Calculated properties

β-HfNBr [R-3m] by r²SCAN+rVV10 => electron eff. mass (ab plane) 0.60 m_e, electron m* (∥ c) 30 m_e
hexagonal Ba₇Br₂Cl₁₂ [P6̄] by r²SCAN+rVV10 => electron eff. mass (ab plane) 0.70 m_e, electron m* (∥ c) 0.57 m_e
hexagonal GeLa₃LiS₇ [P6₃] by r2SCAN => electron eff. mass (ab plane) 1.5 m_e, electron m* (∥ c) 0.69 m_e
trigonal IInO₆Sr [P3̄1c] by r2SCAN => electron eff. mass (ab plane) 0.47 m_e, electron m* (∥ c) 0.60 m_e
orthorhombic O₅Sr₂Te [Cmcm] by r2SCAN => electron effective mass along a 0.46 m_e, electron m* (∥ c) 0.61 m_e, effective mass of electrons along the crystallographic b axis 0.86 m_e
beta-aluminum telluride by r²SCAN+rVV10 => electron effective mass at 2° from the a axis 0.43 m_e, effective mass of electrons along the crystallographic b axis 1.2 m_e, effective electron mass at 2° to the ab-plane normal 2.5 m_e
hexagonal Ba₄O₁₅PtSm₄Zn₃ [P6₃mc] by r2SCAN => electron eff. mass (ab plane) 6.7 m_e, electron m* (∥ c) 9.3 m_e
hexagonal BiCaLi [P6̄2m] by r²SCAN+rVV10 => electron eff. mass (ab plane) 0.74 m_e, electron m* (∥ c) 0.10 m_e
trigonal Ba₂InO₆Ru [P3̄m1] by r2SCAN => electron eff. mass (ab plane) 3.9 m_e, electron m* (∥ c) 6.7 m_e
Li4ZnN3H3 [Imm2] by r2SCAN => electron effective mass along a 0.27 m_e, effective mass of electrons along the crystallographic b axis 0.48 m_e, electron m* (∥ c) 0.51 m_e
Tl3TiCl7 [Cm] by r²SCAN+rVV10 => electron effective mass at 19° from the c axis 4.0 m_e, effective mass of electrons along the crystallographic b axis 4.6 m_e, mn* at 19° to the bc-plane normal 6.3 m_e
C18H16O4S2 [P-1] by r²SCAN+rVV10 => electron effective mass at 6° from the a axis 8.3 m_e, electron effective mass along an axis tilted 13 degrees from [011] 10 m_e
monoclinic C₈H₁₆FeN₄Na₂O₄S₂ [P2₁/c] by r²SCAN+rVV10 => electron effective mass at 13° from the c axis 4.6 m_e, mn* at 13° to the bc-plane normal 9.7 m_e, effective mass of electrons along the crystallographic b axis 14 m_e
orthorhombic FrRuS₂ [Immm] by r²SCAN+rVV10 => effective mass of electrons along the crystallographic b axis 1.3 m_e, electron m* (∥ c) 4.7 m_e, electron effective mass along a 7.3 m_e
monoclinic Br₄FeRbTl [P2₁] by r²SCAN+U+rVV10 => effective electron mass at 4° to the ab-plane normal 10 m_e, electron effective mass at 4° from the a axis 34 m_e
CsLiNpSe3 [Cmcm] by r²SCAN+rVV10 => electron m* (∥ c) 2.0 m_e, electron effective mass along a 4.3 m_e